Simulation summary

crystal	symmetry	case	functional	remark	result	experiment
FeZn2	Cmcm	-	HSE06 hybrid DFT	-	N(E) within ~0.2 eV of E$_F$ 0.305 states/eV per atom; near-E$_F$ spin polarization -15.68 %; maximum local spin moment 3.041 μ_B	-
TiPdAuIn	F$\bar{4}$3m, #216	-	PET-OMat-S (machine-learned potential)	-	G$_{VRH}$ 23.39 GPa; modulus of elasticity (Hill average) 66.17 GPa; elastic stiffness constant C$_{11}$ 134.7 GPa; elastic stiffness constant C$_{12}$ 126.1 GPa; elastic stiffness constant C$_{44}$ 58.94 GPa; Poisson's ratio (Hill) 0.414	-
SrCa3Rh6Zn2	R3m	-	DFT (PBEsol)	-	N(E) within ~0.4 eV of E$_F$ 0.869 states/eV per atom; G$_{VRH}$ 41.95 GPa; modulus of elasticity (Hill average) 112.1 GPa; highest zone-center phonon frequency of the computed cell 256.5 cm⁻¹; Sr$_2$Rh$_3$Zn–Ca$_2$Rh$_3$Zn mixing energy (R$\bar{3}$m endmembers as reference) 4.646 meV atom⁻¹; Poisson's ratio (Hill) 0.337	-
PtAg$_3$	Pm$\bar{3}$m, #221	+3% uniaxial strain along [111]	r2SCAN meta-GGA	-	lattice parameter along the a axis 4.070 Å; calculated density 12.79 g/cc; average distance from each atom to its closest neighbor 2.841 Å; distance from platinum to the closest atom in its first coordination shell 2.841 Å; distance from Pt to its farthest first-shell neighbor 2.914 Å; mean strain normal to the load axis -0.843 %	-
Mg3HgS4	Cmmm	+1.8% shear strain between [100] and [010]	DFT (PBEsol)	-	computed direct gap E$_g$,dir 0.169 eV	-
NiPtF$_6$	R$\bar{3}$, #148	-	r2SCAN meta-GGA	without LO-TO splitting	top zone-centre optical mode 587 cm⁻¹	-
AgCuAl$_6$	Fm$\bar{3}$m, #225	-	r2SCAN-L	-	volume 15.6 A^3/atom	-
K$_3$F$_2$Br	Immm, #71	+3% uniaxial strain along [100]	r2SCAN meta-GGA	-	volume 25.6 A^3/atom	-
VSe$_2$	R3m, #160	at 2 GPa	PBEsol+SOC	-	computed band gap E$_g$ 0.00 eV	-
Sb$_4$Se$_4$Br$_3$Cl	Cm, #8	-	r2SCAN+D3(BJ)-ATM	-	volume 29.8 A^3/atom	-
Gd2S3-type Sc$_2$O$_3$	-	-	DFT (PBEsol)	-	E$_f$ -3.51 eV/atom	Sc2O3 (Ia-3): formation enthalpy -1918.8 kJ/mol (298 K)
Cs2PbCl6	P-3m1	-	HISS+SOC	without LO-TO splitting	top zone-centre optical mode 292 cm⁻¹	-